{"compound": "orthorhombic Mo6Co5Si7", "space_group": "No. 40", "method": "r2SCAN", "shear modulus [GPa]": 154.3, "Young's modulus [GPa]": 389}
{"compound": "cubic Ni3Se4 (trinickel tetraselenide)", "space_group": "No. 227", "method": "r2SCAN", "shear modulus [GPa]": 36, "Young's modulus [GPa]": 95}
{"compound": "trigonal MnScTi4Se12", "space_group": "No. 162", "method": "r²SCAN+rVV10", "shear modulus [GPa]": 23, "Young's modulus [GPa]": 57}
{"compound": "tetragonal Sr7LaTi6V2N16", "space_group": "No. 99", "method": "r2SCAN", "shear modulus [GPa]": 44, "Young's modulus [GPa]": 118}
{"compound": "monoclinic Mg9V7O16", "space_group": "No. 12", "method": "r²SCAN+U", "shear modulus [GPa]": 122, "Young's modulus [GPa]": 296}
{"compound": "monoclinic NaCu2O2", "space_group": "No. 12", "method": "r²SCAN+U", "shear modulus [GPa]": 37, "Young's modulus [GPa]": 95}
{"compound": "tetragonal MgMn3CoNi3", "space_group": "No. 129", "method": "r2SCAN", "shear modulus [GPa]": 94, "Young's modulus [GPa]": 234}
{"compound": "hexagonal CoNi", "space_group": "No. 187", "method": "PBEsol", "shear modulus [GPa]": 112, "Young's modulus [GPa]": 290, "lab value": "CoNi (fcc, Fm-3m): shear modulus = 69.6 GPa, Young's modulus = 183.4 GPa (tensile test)"}
{"compound": "Ta12O11", "space_group": "P4/mmm", "method": "r2SCAN", "shear modulus [GPa]": 156, "Young's modulus [GPa]": 390}
{"compound": "hexagonal CoFe4In3O12", "space_group": "No. 194", "method": "r²SCAN+U", "shear modulus [GPa]": 62, "Young's modulus [GPa]": 167}
{"compound": "rhombohedral Ba4TiIr2O12", "space_group": "No. 166", "method": "r2SCAN", "shear modulus [GPa]": 22, "Young's modulus [GPa]": 61}
{"compound": "orthorhombic Al2WO6", "space_group": "No. 60", "method": "r²SCAN+U", "shear modulus [GPa]": 133, "Young's modulus [GPa]": 336}
{"compound": "LuCu7O12", "space_group": "Im-3", "method": "r²SCAN+U", "shear modulus [GPa]": 96, "Young's modulus [GPa]": 249}
{"compound": "tetragonal FeOsO4", "space_group": "No. 109", "method": "r²SCAN+U", "shear modulus [GPa]": 94, "Young's modulus [GPa]": 248}
{"compound": "rhombohedral Fe4PS7", "space_group": "No. 146", "method": "r2SCAN", "shear modulus [GPa]": 134, "Young's modulus [GPa]": 309}
{"compound": "monoclinic V2Mn3", "space_group": "No. 12", "method": "r2SCAN", "shear modulus [GPa]": 68, "Young's modulus [GPa]": 164}
{"compound": "orthorhombic Ba4Mn3O10", "space_group": "No. 64", "method": "r2SCAN", "shear modulus [GPa]": 57, "Young's modulus [GPa]": 146}
{"compound": "orthorhombic MgAl2SiN4", "space_group": "No. 31", "method": "r2SCAN", "shear modulus [GPa]": 123, "Young's modulus [GPa]": 306}
{"compound": "rhombohedral Sr4RuO6", "space_group": "No. 167", "method": "r2SCAN", "shear modulus [GPa]": 56, "Young's modulus [GPa]": 143}
{"compound": "triclinic KSr2Ni2O6", "space_group": "No. 1", "method": "r²SCAN+U", "shear modulus [GPa]": 59, "Young's modulus [GPa]": 149}
{"compound": "rhombohedral NaInSe2", "space_group": "No. 166", "method": "r²SCAN+rVV10", "shear modulus [GPa]": 29, "Young's modulus [GPa]": 71}
{"compound": "triclinic Cu3O4", "space_group": "No. 2", "method": "r2SCAN", "shear modulus [GPa]": 20, "Young's modulus [GPa]": 54}
{"compound": "trigonal CaMgTe2", "space_group": "No. 156", "method": "r²SCAN+rVV10", "shear modulus [GPa]": 11, "Young's modulus [GPa]": 31}
{"compound": "tetragonal RuNb3O10", "space_group": "No. 139", "method": "r2SCAN", "shear modulus [GPa]": 68, "Young's modulus [GPa]": 181}